Task: estimate the rVV10 result for neutral Ge_i in Ge7 S1 Se7 Sn1 [Pm] (32-atom cell, from the pure elements).
Answer: defect formation enthalpy ΔHf 1.62 eV

Q: What does PBE+D3(BJ) give for a neutral Te-on-Sb antisite (site 2 of 5) in BiSb5Se3Te6 [P1] (30-atom cell, from the pure elements)?
A: The defect formation enthalpy ΔHf is 0.90 eV.

Task: estimate the PET-OMAD-S (machine-learned potential) result for neutral In_i in Au2 In3 Sn1 [R3m] (24-atom cell, from the pure elements).
Answer: defect formation enthalpy ΔHf 1.58 eV

Q: What does GGA-PBEsol give for neutral V_Y in Al2 La1 O6 Y1 [R32] (40-atom cell, from the pure elements) (remark: doubtful: it includes the strain energy of another functional's geometry)?
A: The defect formation enthalpy ΔHf is 12.16 eV.

Q: What does MACE-MPA-0 (machine-learned potential) give for neutral V_W (site 2 of 3) in ordered W0.75Mo0.25B2 [P3m1] (48-atom cell, from the pure elements)?
A: The defect formation enthalpy ΔHf is 2.68 eV.

Q: What does LAK give for neutral Ge_Si in ordered Mg2Si0.5Ge0.5 [P4/mmm] (24-atom cell, from the pure elements) (remark: doubtful: it includes the strain energy of another functional's geometry)?
A: The defect formation enthalpy ΔHf is -0.24 eV.

Q: What does PBE+D3(BJ) give for neutral Mo_Zr in Mo1 S4 Zr1 [P-6m2] (24-atom cell, from the pure elements)?
A: The defect formation enthalpy ΔHf is 1.71 eV.

Q: What does SevenNet-l3i5 (machine-learned potential) give for neutral Sc_In in ordered Sc0.5In0.5N [R-3m] (28-atom cell, from the pure elements)?
A: The defect formation enthalpy ΔHf is -4.47 eV.

Q: What does GGA-PBEsol give for neutral As_P in ordered InP0.5As0.5 [P3m1] (36-atom cell, from the pure elements)?
A: The defect formation enthalpy ΔHf is 0.01 eV.

Q: What does GGA-PBE give for neutral V_La in A-type lanthanum sesquioxide (30-atom cell, La-rich) (remark: doubtful: it includes the strain energy of another functional's geometry)?
A: The defect formation enthalpy ΔHf is 12.25 eV.

Q: What does SevenNet-l3i5 (machine-learned potential) give for neutral Sb_As in CuPt-ordered GaAs0.5Sb0.5 (28-atom cell, from the pure elements)?
A: The defect formation enthalpy ΔHf is 0.40 eV.

Task: estimate the PET-MAD-S 1.6 (machine-learned potential) result for neutral Hg_Te (next to 6 Hg) in Hg2 Sb2 Te5 [P-3m1] (36-atom cell, from the pure elements) (remark: doubtful: it includes the strain energy of another functional's geometry).
Answer: defect formation enthalpy ΔHf 0.29 eV

Task: estimate the SevenNet-l3i5 (machine-learned potential) result for neutral O_i in Al2 N1 P1 [P3m1] (under -2% of biaxial strain in the (0001) plane (on the ordered crystal's own axes), 36-atom cell, from the pure elements).
Answer: defect formation enthalpy ΔHf -2.13 eV

Task: estimate the PET-OMAD-S (machine-learned potential) result for a neutral Zr vacancy in ZrTiH2 [P-4m2] (32-atom cell, from the pure elements).
Answer: defect formation enthalpy ΔHf 2.60 eV

Q: What does GGA-PBEsol give for neutral C_i in BC8 germanium (32-atom cell, from the pure elements)?
A: The defect formation enthalpy ΔHf is 2.89 eV.

Task: estimate the GGA-PBEsol result for neutral Si_Co in fluorite-type cobalt disilicide [Fm-3m] (24-atom cell, Co-rich).
Answer: defect formation enthalpy ΔHf 3.21 eV